ωB97M-V/C-PCM//B3LYP-D4 gives Al–P bond scission in AlCl2(H2O)-PH2, a molecular model of AlP, via acidic hydrolysis with H3O⁺ in water (3 additional explicit water molecules, 1 M etchant, hydrolysis) (remark: this method missed its lab check; the metal has fewer neighbors than in many solids, so may react far more easily than its film; the metal may hold too few waters; ωB97M-V's barriers on metals are below measured ones) a Δ‡G at 25 °C (greatest increase from the reactants or any preceding local minimum) of 40.2 kJ/mol and a log₁₀(k_TST/s⁻¹) per bond (25 °C, [etchant] = 1 M) of 5.7.
ωB97M-V/C-PCM//B3LYP-D4 gives aqueous H2O2–F⁻ oxidation of the Si–Si bond of SiH(SiH3)(OH)–SiH3 as a molecular model of silicon (3 additional explicit water molecules, 1 M preassociated etchant, stepwise oxidation) (remark: this method missed its lab check) a Δ‡G at 25 °C (greatest increase from the reactants or any preceding local minimum) of 66.5 kJ/mol and a log10(k_Eyring/s⁻¹) per bond at 25 °C with 1 mol/L pre-associated etchant of 1.1.
LC-ωPBE-D3(BJ)/SMD//B3LYP-D4 predicts that the aqueous cleavage of the Ge-O bond of Ge(OH)3-OSiH3 (a cluster model of SiGe's oxide) by water (no further explicit waters, etchant at 1 mol/L, direct path with no adduct) (remark: this method missed its lab check) has a Δ‡G at 25 °C (greatest increase from the reactants or any preceding local minimum) of 109.6 kJ/mol and a log₁₀(k_TST/s⁻¹) per bond (pure H₂O, 25 °C) of -6.4.
LC-ωPBE-D3(BJ)/SMD//B3LYP-D4 predicts that the aqueous cleavage of the Si-O bond of Si(CH3)3-OH (a cluster model of a low-k organosilicate) by OH⁻ (microsolvated by 3 extra waters, 1 mol/L etchant, associative route) (remark: this method missed its lab check) has a Δ‡G at 25 °C (greatest increase from the reactants or any preceding local minimum) of 84.6 kJ/mol and a log₁₀(k_TST/s⁻¹) per bond (25 °C, [etchant] = 1 M) of -2.0.
ωB97M-V/SMD//B3LYP-D4 gives the aqueous cleavage of the Si-N bond of Si(SiH3)3-NHSiH3 (a cluster model of silicon-rich nitride) by HF with H3O⁺ (3 additional explicit water molecules, 1 M preassociated etchant, associative pathway) (remark: this method missed its lab check; ωB97M-V's Si-N barriers are far below those from measured etch rates) a Δ‡G at 25 °C (greatest increase from the reactants or any preceding local minimum) of 12.7 kJ/mol and a log10(k_Eyring/s⁻¹) per bond at 25 °C with 1 mol/L pre-associated etchant of 10.6.
r2SCAN-D4/SMD//B3LYP-D4 predicts that H3PO4-induced Hf–O bond scission in Hf(OSiH3)2(OH)-OSiH3 (a cluster representing hafnium silicate) in water (explicit solvation by 3 extra H2O, etchant conc. 1 M, alternate mechanism to the lowest found, via initial addition of the new ligand to the metal) (remark: this method missed its lab check; rough, as a constrained structure stands in for a saddle; the metal has fewer neighbors than in many solids, so may react far more easily than its film; the metal may hold too few waters; ωB97M-V's barriers on metals are below measured ones; forms with a further bridge, which can be much lower, were left out) has a Δ‡G at 25 °C (greatest increase from the reactants or any preceding local minimum) of 56.1 kJ/mol.
PBE0-D3(BJ)/SMD//B3LYP-D4 gives the aqueous cleavage of the Si-O bond of Si(OH)3-OB(OH)3⁻ (a cluster model of borosilicate glass) by water (helped by NH3) (microsolvated by 3 extra waters, 1 mol/L etchant, associative route) (remark: this method missed its lab check) a Δ‡G at 25 °C (greatest increase from the reactants or any preceding local minimum) of 64.3 kJ/mol and a log₁₀(k_TST/s⁻¹) per bond (25 °C, [etchant] = 1 M) of 1.5.
LC-ωPBE-D3(BJ)/SMD//B3LYP-D4 predicts that the aqueous oxidation of the Si-As bond of SiH2(OH)-AsH2 (a cluster model of arsenic-doped silicon) by ClO⁻ (one-step oxidation pathway at c_etchant = 1 M, model with 3 additional explicit H₂O) (remark: this method missed its lab check; only the oxidant's O transfer was searched, and its Cl transfer may be much faster) has a Δ‡G at 25 °C (greatest increase from the reactants or any preceding local minimum) of 40.7 kJ/mol and a log₁₀(k_TST/s⁻¹) per bond (25 °C, [etchant] = 1 M) of 5.7.
LC-ωPBE-D3(BJ)/SMD//B3LYP-D4 gives the aqueous-phase reaction SiH3-SiH3 + OH⁻ (Si–Si cleavage, Si cluster model) (associative path, 1 extra explicit water, 1 M etchant) (remark: this method missed its lab check; with so few waters the barrier may be far off) a Δ‡G at 25 °C (greatest increase from the reactants or any preceding local minimum) of 40.0 kJ/mol and a log₁₀(k_TST/s⁻¹) per bond (25 °C, [etchant] = 1 M) of 5.8.
ωB97M-V/C-PCM//B3LYP-D4 predicts that the aqueous cleavage of the Si-O bond of SiF3-OAl(OH)3⁻ (a cluster model of a silicate of Al) by F⁻ (3 further explicit waters, etchant at 1 mol/L, associative path) (remark: this method missed its lab check; continuum solvation is poor at so high a charge; the metal has fewer neighbors than in many solids, so may react far more easily than its film; the metal may hold too few waters; forms with a further bridge, which can be much lower, were left out) has a Δ‡G at 25 °C (greatest increase from the reactants or any preceding local minimum) of 50.4 kJ/mol and a log₁₀(k_TST/s⁻¹) per bond (25 °C, [etchant] = 1 M) of 4.0.
ωB97M-V/C-PCM//B3LYP-D4 gives the aqueous ScF2(H2O)-OSc(OH)2(H2O) + OH⁻ reaction (Sc–O cleavage, Sc2O3 cluster model) (3 additional explicit water molecules, 1 M etchant, hydrolysis) (remark: this method missed its lab check; the metal has fewer neighbors than in many solids, so may react far more easily than its film; the metal may hold too few waters; ωB97M-V's barriers on metals are below measured ones; forms with a further bridge, which can be much lower, were left out) a Δ‡G at 25 °C (greatest increase from the reactants or any preceding local minimum) of 44.0 kJ/mol and a log₁₀(k_TST/s⁻¹) per bond (25 °C, [etchant] = 1 M) of 5.1.
ωB97M-V/C-PCM//B3LYP-D4 predicts that the aqueous Si(OH)F2-OSiH3 + OH⁻ reaction (Si–O cleavage, SiO2 cluster model) (associative path, 1 extra explicit water, 1 M etchant) (remark: this method missed its lab check; with so few waters the barrier may be far off) has a Δ‡G at 25 °C (greatest increase from the reactants or any preceding local minimum) of 58.4 kJ/mol and a log₁₀(k_TST/s⁻¹) per bond (25 °C, [etchant] = 1 M) of 2.6.
PBE0-D3(BJ)/SMD//B3LYP-D4 gives the wet chemical oxidation of the Ge-Si bond in SiGe (cluster model GeH2(SiH3)-SiH3) by aqueous H2O2 (1 M etchant plus 4 more explicit water molecules, one-step oxidation channel, not the lowest channel identified) (remark: this method missed its lab check; ωB97M-V's barriers for Ge and SiGe are far above those from measured etch rates) a Δ‡G at 25 °C (greatest increase from the reactants or any preceding local minimum) of 120.7 kJ/mol.
ωB97M-V/C-PCM//B3LYP-D4 gives Hf-O bond breaking by aqueous HF/H3O⁺ etchant in the Hf(OSiH3)2(OH)-OSiH3 cluster model of Hf silicate (3 further explicit waters, etchant at 1 mol/L, its parts already together, a second alternative to the lowest path found, a path on which the metal first binds the new group) (remark: this method missed its lab check; the metal has fewer neighbors than in many solids, so may react far more easily than its film; the metal may hold too few waters; ωB97M-V's barriers on metals are below measured ones; forms with a further bridge, which can be much lower, were left out) a Δ‡G at 25 °C (greatest increase from the reactants or any preceding local minimum) of 30.2 kJ/mol.
ωB97M-V/SMD//B3LYP-D4 predicts that the breaking of the Zr-O bond by aqueous F⁻ in zirconium silicate modeled as the cluster Zr(OSiH3)2(OH)-OSiH3 (explicit solvation by 3 further H2O, 1 mol dm⁻³ etchant, mechanism in which the metal first coordinates the new ligand) (remark: this method missed its lab check; the metal has fewer neighbors than in many solids, so may react far more easily than its film; the metal may hold too few waters; ωB97M-V's barriers on metals are below measured ones; forms with a further bridge, which can be much lower, were left out) has a Δ‡G at 25 °C (greatest increase from the reactants or any preceding local minimum) of 53.4 kJ/mol and a log₁₀(k_TST/s⁻¹) per bond (25 °C, [etchant] = 1 M) of 3.4.
DLPNO-CCSD(T)/CBS//B3LYP-D4 plus ωB97M-V/SMD solvation predicts that the aqueous cleavage of the Si-C bond of Si(OH)3-CH3 (a cluster model of a low-k organosilicate) by acid hydrolysis with H3O⁺ (1 further explicit water, etchant at 1 mol/L, dissociative path) (remark: this method missed its lab check; with so few waters the barrier may be far off) has a Δ‡G at 25 °C (greatest increase from the reactants or any preceding local minimum) of 164.6 kJ/mol and a log₁₀(k_TST/s⁻¹) per bond (25 °C, [etchant] = 1 M) of -16.0.
ωB97M-V/C-PCM//B3LYP-D4 predicts that the aqueous cleavage of the Y-O bond of Y(OH)2(H2O)-OY(OH)2(H2O) (a cluster model of Y2O3) by H3PO4 (3 further explicit waters, etchant at 1 mol/L, an alternative to the lowest path found, a path on which the metal first binds the new group) (remark: this method missed its lab check; the metal has fewer neighbors than in many solids, so may react far more easily than its film; the metal may hold too few waters; ωB97M-V's barriers on metals are below measured ones; forms with a further bridge, which can be much lower, were left out) has a Δ‡G at 25 °C (greatest increase from the reactants or any preceding local minimum) of 59.9 kJ/mol.
ωB97M-V/C-PCM//B3LYP-D4 predicts that F⁻-induced Si–N bond scission in SiF3-N(SiH3)2 (a cluster representing silicon nitride) in water (explicit solvation +1 H₂O, etchant 1 mol·L⁻¹, associative alternative to the lowest path located) (remark: this method missed its lab check; rough, as a constrained structure stands in for a saddle; with so few waters the barrier may be far off; ωB97M-V's Si-N barriers are far below those from measured etch rates) has a Δ‡G at 25 °C (greatest increase from the reactants or any preceding local minimum) of 77.1 kJ/mol.
r2SCAN-D4/SMD//B3LYP-D4 gives Sc-O bond scission in Sc(OH)2(H2O)-OSi(OH)3 (Sc silicate cluster model) by H2O2 in water without O-O bond cleavage (explicit solvation by 3 further H2O, 1 mol dm⁻³ etchant, mechanism in which the metal first coordinates the new ligand) (remark: this method missed its lab check; the metal has fewer neighbors than in many solids, so may react far more easily than its film; the metal may hold too few waters; ωB97M-V's barriers on metals are below measured ones; forms with a further bridge, which can be much lower, were left out) a ΔG‡(25 °C, largest rise from reactants or any earlier minimum, incl. off-path) of 48.2 kJ/mol and a log₁₀(k_TST/s⁻¹) per bond (25 °C, [etchant] = 1 M) of 4.4.
PBE0-D3(BJ)/SMD//B3LYP-D4 predicts that the aqueous cleavage of the Si-N bond of SiF3-N(SiH3)2 (a cluster model of silicon nitride) by acid hydrolysis with H3O⁺ (no further explicit waters, etchant at 1 mol/L, associative path) (remark: this method missed its lab check; with so few waters the barrier may be far off; ωB97M-V's Si-N barriers are far below those from measured etch rates) has a Δ‡G at 25 °C (greatest increase from the reactants or any preceding local minimum) of 95.1 kJ/mol and a log₁₀(k_TST/s⁻¹) per bond (25 °C, [etchant] = 1 M) of -3.9.
LC-ωPBE-D3(BJ)/SMD//B3LYP-D4 gives F⁻-induced Si–N bond scission in Si(NH2)2(OH)-NHSiH3 (a cluster representing silicon nitride) in water (microsolvated by 2 extra waters, 1 mol/L etchant, associative route) (remark: this method missed its lab check; ωB97M-V's Si-N barriers are far below those from measured etch rates) a Δ‡G at 25 °C (greatest increase from the reactants or any preceding local minimum) of 68.1 kJ/mol and a log₁₀(k_TST/s⁻¹) per bond (25 °C, [etchant] = 1 M) of 0.9.
DLPNO-CCSD(T)/CBS//B3LYP-D4 plus ωB97M-V/SMD solvation gives the breaking of the silicon-silicon bond in Si(SiH3)F2-SiH3 (a molecular model of silicon) by the OH⁻ ion in water (2 extra explicit H2O, [etchant] = 1 M, associative alternative to the lowest pathway found) (remark: this method missed its lab check; rough, as a constrained structure stands in for a saddle) a Δ‡G at 25 °C (greatest increase from the reactants or any preceding local minimum) of 39.9 kJ/mol.
ωB97M-V/C-PCM//B3LYP-D4 predicts that the aqueous cleavage of the Si-O bond of Si(OH)2-O in the ring Si(OH)2O(SiH2O) (a cluster model of strained SiO2) by OH⁻ with N(CH3)4⁺ (3 additional explicit water molecules, 1 M preassociated etchant, associative pathway) (remark: this method missed its lab check) has a Δ‡G at 25 °C (greatest increase from the reactants or any preceding local minimum) of 40.5 kJ/mol and a log10(k_Eyring/s⁻¹) per bond at 25 °C with 1 mol/L pre-associated etchant of 5.7.
ωB97M-V/C-PCM//B3LYP-D4 gives the aqueous oxidation of the Ge-Ge bond of Ge(OH)2F-GeH3 (a cluster model of germanium) by peracetic acid (3 further explicit waters, etchant at 1 mol/L, multistep oxidation) (remark: this method missed its lab check; probably too high, as this functional overestimates saddles with a long O-O bond; ωB97M-V's barriers for Ge and SiGe are far above those from measured etch rates) a Δ‡G at 25 °C (greatest increase from the reactants or any preceding local minimum) of 100.8 kJ/mol and a log₁₀(k_TST/s⁻¹) per bond (25 °C, [etchant] = 1 M) of -4.9.
LC-ωPBE-D3(BJ)/SMD//B3LYP-D4 predicts that the aqueous cleavage of the Si-O bond of Si(CH3)(OH)2-OH (a cluster model of a low-k organosilicate) by acid hydrolysis with H3O⁺ (3 further explicit waters, etchant at 1 mol/L, associative path) (remark: this method missed its lab check; probably too high, as the hydronium must stay beside the bond) has a Δ‡G at 25 °C (greatest increase from the reactants or any preceding local minimum) of 82.4 kJ/mol and a log₁₀(k_TST/s⁻¹) per bond (25 °C, [etchant] = 1 M) of -1.6.
ωB97M-V/C-PCM//B3LYP-D4 predicts that the aqueous oxidation of the Si-Si bond of Si(OH)3-SiH2PH2 (a cluster model of phosphorus-doped silicon) by peracetic acid (3 extra explicit H2O, [etchant] = 1 M, multistep oxidation pathway) (remark: this method missed its lab check) has a Δ‡G at 25 °C (greatest increase from the reactants or any preceding local minimum) of 83.2 kJ/mol and a log₁₀(k_TST/s⁻¹) per bond (25 °C, [etchant] = 1 M) of -1.8.
ωB97M-V/SMD//B3LYP-D4 predicts that the aqueous cleavage of the Si-O bond of Si(OSiH3)(OH)2-OSiH3 (a cluster model of SiO2) by H3PO4 (6 further explicit waters, etchant at 1 mol/L, associative path) (remark: this method missed its lab check) has a Δ‡G at 25 °C (greatest increase from the reactants or any preceding local minimum) of 71.6 kJ/mol, a log₁₀(k_TST/s⁻¹) per bond (25 °C, [etchant] = 1 M) of 0.3 and a per-bond log_10(k_TST/L mol⁻¹ s⁻¹) at 25 °C in the dilute limit of 0.3.
ωB97M-V/SMD//B3LYP-D4 gives the aqueous cleavage of the Si-Si bond of SiH(SiH3)2-SiH3 (a cluster model of silicon) by HF2⁻ (1 further explicit water, etchant at 1 mol/L, an alternative to the lowest path found, associative path) (remark: this method missed its lab check; with so few waters the barrier may be far off) a Δ‡G at 25 °C (greatest increase from the reactants or any preceding local minimum) of 118.6 kJ/mol.
ωB97M-V/SMD//B3LYP-D4 gives Si-O bond breaking by H2O in the water-solvated Si(OH)2F-OSi(OH)3 cluster model of SiO2 (4 additional explicit water molecules, pure water, associative mechanism) (remark: this method missed its lab check) a Δ‡G at 25 °C (greatest increase from the reactants or any preceding local minimum) of 50.3 kJ/mol and a log₁₀(k_TST/s⁻¹) per bond (pure H₂O, 25 °C) of 4.0.
ωB97M-V/SMD//B3LYP-D4 gives the breaking of the Si-N bond by OH⁻(aq) in SiN_x modeled as the cluster SiF3-N(SiH3)2 (6 extra explicit H2O, [etchant] = 1 M, associative alternative to the lowest pathway found) (remark: this method missed its lab check; rough, as a constrained structure stands in for a saddle; ωB97M-V's Si-N barriers are far below those from measured etch rates) a Δ‡G at 25 °C (greatest increase from the reactants or any preceding local minimum) of 81.3 kJ/mol.
ωB97M-V/SMD//B3LYP-D4 predicts that the aqueous cleavage of the Ge-O bond of Ge(OH)F2-OSiH3 (a cluster model of SiGe's oxide) by HCl (3 further explicit waters, etchant at 1 mol/L, its parts already together, associative path) (remark: this method missed its lab check; another path, with a much lower barrier, may be taken instead) has a Δ‡G at 25 °C (greatest increase from the reactants or any preceding local minimum) of 33.3 kJ/mol and a log10(k_Eyring/s⁻¹) per bond at 25 °C with 1 mol/L pre-associated etchant of 7.0.
LC-ωPBE-D3(BJ)/SMD//B3LYP-D4 predicts that the aqueous cleavage of the Si-O bond of Si(CH=CH2)(CH3)2-OSiH3 (a cluster model of a silylated oxide or low-k film) by HF (3 further explicit waters, etchant at 1 mol/L, associative path) (remark: this method missed its lab check) has a Δ‡G at 25 °C (greatest increase from the reactants or any preceding local minimum) of 101.5 kJ/mol and a log₁₀(k_TST/s⁻¹) per bond (25 °C, [etchant] = 1 M) of -5.0.